monoclinic HfO2 (space group P21/c), Se on O's site, on the O site with 3 Hf neighbours at a mean 2.08 Å, net spin 0 μB at charge 0 and 1 μB at charge -1
functional: r²SCAN
remark: one charge would lose its carrier to a band; from an extrapolated curve; such barriers missed their lab check, and real ones can be far lower
ΔEb for electron capture, q = 0 (classical, from potential energy curves along the configuration coordinate): 0.19 eV
Marcus electron-capture barrier, q = 0: 0.20 eV

Cu native-oxide surrogate, Cu2O(100) with 5.6 bridging OH per square nanometer, reaction [C4H9O3P]H* + MoCl5 → [C4H9O3P]MoCl4* + HCl at a full inhibitor layer of butylphosphonic acid (bound by BuPO3H2 + OH* → PC4H10O3* + H2O; 5.6 per nm²), 1.43 nm² cell, gas at 10 Pa
functional: transition-state theory on optB88-vdW//r²SCAN+rVV10
remark: not checked against measurements; from a constrained structure, not a true saddle; with estimated vibrations
log10 of the reaction probability at 400 °C: -35.7

gas-phase EI fragmentation pathway GaF3(C2H4) + e⁻ → [GaF3]⁺ + C2H4 + 2e⁻
functional: B2GP-PLYP-D3(BJ)//ωB97X-D3(BJ)
remark: not checked against measurements
thermodynamic energy threshold E_thr at 0 K: 14.77 eV

a-InGaZnO4, O atom (bonded to 2 In and 2 Ga; 3.36 Å from the defect) at an O vacancy (charge 0; the missing O was bonded to 3 In and 1 Zn; nearest metals Zn at 1.6 Å, In at 2.0 Å, In at 2.3 Å, In at 2.5 Å and Zn at 3.0 Å)
functional: LAK on r²SCAN geometries
remark: such values missed their lab check; a learned potential made the glass
¹⁷O quadrupolar coupling constant C_Q: 2.62 MHz

In-Ga-O in the amorphous phase (In:Ga at. ratio 3:1), In atom (with a share of the trapped electrons; neighbours O at 2.17, 2.25, 2.26, 2.28 and 2.42 Å; nearest metal In at 3.11 Å; 3.41 Å from the defect) at interstitial H (charge -1; as a hydroxyl; nearest metals In at 2.5 Å, In at 2.5 Å, In at 2.8 Å, In at 3.0 Å and In at 3.1 Å)
functional: HSE06 ΔSCF on r²SCAN geometries
remark: not checked against measurements; a learned potential made the glass; it may ionize in a larger cell; metals trap two of the electrons, and in HSE06 such forms are almost never as stable as charge +1; includes a lasting rearrangement of the glass; without the cell's charged background, about 0.2 eV higher per unit of positive charge
EB(In 3d) − ⟨EB(In 3d, defect-free film)⟩: -0.33 eV

indium phosphide (space group F-43m, No. 216), in tension along [110], other stresses relaxed
functional: r²SCAN
tensile Cauchy stress σ at a strain of 26.2%: 11.2 GPa
tensile Cauchy stress σ at a strain of 27.5%: 10.8 GPa

the gas-phase dissociative ionization e⁻ + SnEt2Cl → SnEt2⁺ + Cl + 2 e⁻
functional: r²SCAN-D4//ωB97X-D3(BJ)
remark: not checked against measurements
thermodynamic energy threshold E_thr at 0 K: 10.50 eV

the gas-phase reaction Al(CH3CH(CH3)O)(CH3)2 + SiH(OSiH3)3 → Al(Si(OSiH3)3)(CH3)2 + CH3CH(CH3)OH, second reactant: a molecular model of a hydride; surface modeled: silica
functional: r²SCAN-D4//ωB97X-D3(BJ)
remark: not checked against measurements; the new group bends back onto the metal, which a surface may not allow
298 K reaction enthalpy: 154.8 kJ/mol

HfZrO4 (space group P-1), Si on O's site, an ordered alloy, on the 2i site with 1 Hf + 2 Zr + 1 O neighbours at a mean 2.20 Å
functional: r²SCAN
nearest-neighbour Si–O distance, charge state 0: 1.77 Å
displacement of Si from the lattice site in charge state 0: 1.28 Å
nearest-neighbour Si–Zr distance, charge state -2: 2.40 Å
displacement of Si from the lattice site in charge state -2: 1.05 Å

an adlayer of NO on Si-terminated Mo5Si3(110), 1.01 nm² cell
functional: harmonic free energies on r²SCAN+rVV10//rev-vdW-DF2
remark: not checked against measurements; rough, and ignores reactions; a lower bound, as no denser layer was counted
equilibrium areal density of the adsorbate at 200 °C and a NO pressure of 10 Pa: 10.9 per nm²
equilibrium areal density of the adsorbate at 300 °C and a NO pressure of 10 Pa: 9.9 per nm²

one V atom on free-standing monolayer h-BN with a single N vacancy
functional: RPBE on r²SCAN+rVV10 geometries
remark: not checked against measurements; the top is a crossing of two electronic states; a trap on the path costs more to leave; from below, a trap on the path costs more to leave; assumes that the spin changes freely; leaving the opening costs more
through-sheet diffusion barrier from above, starting at the landing site: 1.68 eV
out-of-plane diffusion barrier across the sheet from the bottom side, from the landing site: 1.68 eV

gaseous VMeCl3
functional: PBE0-D3(BJ)
V-L bond length (L bound through C): 1.977 Å
closest V-Cl separation between the central atom and its ligands: 2.130 Å
max. V-Cl bond length (central atom to ligand): 2.141 Å
IAO partial charge of the central V atom: 1.21 e
atoms-in-molecules (AIM) charge of the central V atom: 1.81 e

the gas-phase dissociative electron attachment e⁻ + LaCl3(C2H4) → LaCl3⁻ + C2H4
functional: CCSD(T)//ωB97X-D3(BJ)
remark: not checked against measurements
thermodynamic energy threshold E_thr at 0 K: -0.82 eV

SiO2(101) (α-cristobalite, single SiOH: 4.9 nm⁻²), C atom (bonded to H and 2 C; one of 4 alike) of intact adsorbed ScCp3, coverage 0.61 per nm²
functional: HSE06 ΔSCF on r²SCAN+rVV10 geometries
remark: its lab check passed, but had no case like this; partly dissociated, with a bond stretched by over 18%
BE(C 1s) relative to E_vac of the surface prior to adsorption (single-line experimental calibration): 288.54 eV

polar orthorhombic (Pca21) Hf0.5Zr0.5O2 with Sc on 6.25% of the cation sites and compensating vacancies on 1.56% of the O sites, (001) film at 0% biaxial strain, one quasi-random Hf15Zr15Sc2O63 cell, uniform polarization reversal with oxygen crossing the cation planes, through Pbcm
functional: r²SCAN+rVV10
average anion displacement during polarization switching, measured against the cations: 0.703 Å
anion effective charge Z_eff averaged over its displacement: -2.02 e

a-InGaZnO (In:Ga:Zn = 1:2:1), Zn atom (bonded to 4 O; to 5 O without the defect; 3.36 Å from the defect) at an O vacancy (charge 0; the missing O was bonded to 1 In and 2 Ga; nearest metals In at 1.6 Å, Ga at 1.7 Å, Ga at 2.9 Å, In at 3.1 Å and Zn at 3.4 Å)
functional: LAK on r²SCAN geometries
remark: such values missed their lab check; a learned potential made the glass; includes a lasting rearrangement of the glass; the sign means little, as η is near 1
nuclear quadrupole coupling constant C_Q of ⁶⁷Zn: 35.5 MHz